Crystal, Symmetry, Case, Theory, Result
Y5ZrIr6, Cmmm, 193Ir Mössbauer spectrum, r²SCAN, site-averaged isomer shift δIS (rel. to Ir metal) 1.36 mm/s
BaZnIn4, Cmcm, -, r²SCAN, modulus of the zinc nuclear quadrupole coupling e²Qq/h 0.546 MHz; highest ν_NQR(Zn) 0.162 MHz
EuAl2Br8, P2/c, -, HSE, "calculated smallest direct band-gap energy Eg,dir 3.66 eV"
Y2Co5Ge4, Fmmm, -, r²SCAN, germanium 4p occupation number per atom 3.1; occupied Ge 4p band center relative to the Fermi level -3.86 eV
Rb4AgI2Br, P2/m, -, r2SCAN+rVV10, electron effective mass 0.75 m_0
hexagonal ammonium fluoride, -, -, r2SCAN+rVV10, "valence-band hole effective mass within the ab plane 15 m_0; c-axis hole mass mh,c 6.2 m_0"
MnTa2NbS8, Pmm2, -, r2SCAN+rVV10, Mn-projected spin moment magnitude from a calculation with spin-orbit coupling 2.52 μ_B; Nb-projected spin moment magnitude from a calculation with spin-orbit coupling 0.06 μ_B; net spin magnetic moment including spin–orbit interaction 0.00 μB per formula unit
ScVGe, P4/nmm, -, r²SCAN, ΔEf -0.69 eV atom⁻¹
SrSc4S6, Cmcm, -, r²SCAN, (ρλ)_max (worst transport axis) 189 ×10⁻¹⁶ Ω m²
Cs2NaIrH6, P-3m1, -, r²SCAN, pressure coefficient of the band gap dE_g/dP 363 meV/GPa; calculated bandgap volume deformation potential αV -4.45 eV; calculated volume deformation potential of the minimum direct band gap -4.45 eV; modulus of hydrostatic compression 12.2 GPa
Sc4PCl6, Pbam, -, r2SCAN+rVV10, distance between the nearest scandium and phosphorus atoms 2.46 angstrom; distance between the nearest scandium and chlorine atoms 2.58 angstrom
Rb2CeUS4, P2/m, -, r2SCAN+rVV10, total magnetic moment per atom 0.50 μ_B/atom
Cs2KGdI6, Fm-3m, -, r2SCAN+rVV10, DOS-weighted average of E − E_VBM over occupied Gd 4f states -4.27 eV; iodine 5p occupation number per atom 5.5; DOS-weighted average of E − E_VBM over occupied I 5p states -1.04 eV
Eu2TeI2, P-3m1, -, r2SCAN+rVV10, valence band effective density of states Nv at 300 K 3.1e+20 per cm³; VB1–VB2 splitting in the spin channel of the VBM 0.00 eV; absolute VBM↑–VBM↓ separation 2.27 eV
Sc2VO5, C2, -, r2SCAN+U, me* (DOS) 14 m_0; Nc at 300 K 1.3e+21 per cm³; separation between the lowest conduction band and the next one of the same spin 0.05 eV; density of states effective mass of holes 12 m_0; valence band effective density of states Nv at 300 K 1.1e+21 per cm³; VB1–VB2 splitting in the spin channel of the VBM 0.15 eV
NaTiF5, C2/c, -, HSE, "calculated smallest direct band-gap energy Eg,dir 6.32 eV; calculated band gap with SOC 6.31 eV"
BaAg2MnS4, I222, -, r²SCAN, volume 22.9 Å³/atom
Sr5O(AsO4)3, P63/m, -, r2SCAN shifted to the HSE06 gap, real part of the refractive index at 589 nm with the electric field perpendicular to c 1.70; index of refraction for c-polarized light (589 nm) 1.68
La2ScSi2, P4/mbm, -, r²SCAN, interband contribution to ε2 at 0.5 eV 27; interband contribution to ε2 at 0.75 eV 19; interband contribution to ε2 at 1 eV 22; interband contribution to ε2 at 1.25 eV 34; interband contribution to ε2 at 1.5 eV 20; interband contribution to ε2 at 2 eV 21
Sr2CuCl6, P21/c, -, r2SCAN+rVV10, me* (DOS) 10 m_0; Nc at 300 K 7.9e+20 per cm³; separation between the lowest conduction band and the next one of the same spin 0.00 eV; opposite-spin CB edge relative to the overall CB minimum 4.29 eV; hole effective mass mh* 12 m_0; density of states effective mass of holes 5.5 m_0
La2Ga7Al, P-4m2, -, r²SCAN, "plasma frequency 4.58 eV; Fermi velocity vF (rms) 6.79 ×10⁵ m/s; ρλ 17.9 ×10⁻¹⁶ Ω m²; min. plasma freq. 3.42 eV; ωp,max 5.06 eV; figure of merit ρλ along the optimal transport axis 15.6 ×10⁻¹⁶ Ω m²"
Y3ScZn2, Pmc21, -, r²SCAN, mean Y Bader volume 19.7 Å3; mean Sc Bader volume 16.6 Å3; mean Zn Bader volume 35.6 Å3
disodium selenate, Fddd, -, r²SCAN, mean Na Bader volume 8.8 Å3; mean Se Bader volume 8.2 Å3; mean O Bader volume 17.5 Å3
ScHf2Ni4Ge4, Immm, -, r²SCAN, Re εr at 633 nm wavelength 5.6; imaginary part of the dielectric function at 633 nm 20
Cs3AlO3, P21/c, -, r2SCAN shifted to the HSE06 gap, "n at 589 nm along the indicatrix axis 55° from the crystallographic c axis 1.77; n (E ∥ b, λ = 589 nm) 1.78; n (λ = 589 nm, E at 31° to a) 1.80"
Nb3V8Ru, R3m, -, r²SCAN, "abs. cross section per particle volume (small sphere in water, 400–700 nm) 10 μm²/μm³; abs. cross section per particle volume (small sphere in water, 700–1350 nm) 2.9 μm²/μm³"
CaLa2AlN, P4/mmm, -, r2SCAN+rVV10, main component Vzz of the EFG tensor at N 1.85 ×10²¹ V/m²; asymmetry parameter of the electric field gradient at N 0.00; modulus of the nitrogen nuclear quadrupole coupling e²Qq/h 0.916 MHz; highest ν_NQR(N) 0.687 MHz
BiGa2OF7, Imm2, -, r2SCAN shifted to the HSE06 gap, "direct absorption edge (α = 1 μm⁻¹) 6.02 eV; calculated optical absorption onset relative to Eg 0.02 eV; direct absorption edge (α = 10 μm⁻¹) 6.13 eV; linear absorption coefficient (direct transitions, 589 nm) 0.00 per μm; ideal solar cell efficiency for a 0.5 μm thick absorber with direct absorption only 0.0 %"
Sr3AcFe2O8, Amm2, -, HSE, "calculated smallest direct band-gap energy Eg,dir 0.96 eV; calculated band gap with SOC 0.93 eV"
LaRhBi2, I4/mmm, -, r2SCAN+rVV10, Re εr at 633 nm wavelength -2.9; imaginary part of the dielectric function at 633 nm 13
ScNiCu4, F-43m, -, r²SCAN, volume 12.9 Å³/atom
Bi3AlS6, Cmc21, -, r2SCAN+rVV10, mean Bader charge on bismuth atoms 1.44 e; mean Bader charge on aluminum atoms 2.34 e; mean Bader charge on sulfur atoms -1.11 e